Calculations on Sr₂AlO₄(001) in I4/mmm, tetragonal with r²SCAN (remark: on (001), nearest to O and Sr) yield a barrier to splitting gaseous H2 in r2SCAN of 0.125 eV and a transition-state energy for splitting H2 in r2SCAN of 0.13 eV.
With r²SCAN, we obtain for LiTc₃As₂ in C2/m, monoclinic a bulk modulus of 64 GPa.
With r²SCAN, we obtain for a dilute Ta solute in MoRu3 in P63/mmc a heat of solution of Ta of -0.63 eV, a heat of solution of Ta at saturation of 0.41 eV and a change of volume by one atom of Ta of 2.2 Å³.
Calculations on Sc₃ZnO in Cmcm, orthorhombic with r²SCAN yield a shear modulus of 66 GPa and a Young's modulus of 164 GPa.